We ran r²SCAN with HSE06 band edges on interstitial Ga in GaVO4 (space group Cmcm) (in the growth that favours it most) and found that its ΔHf (EF = E_VBM + Eg/2) is 0.69 eV.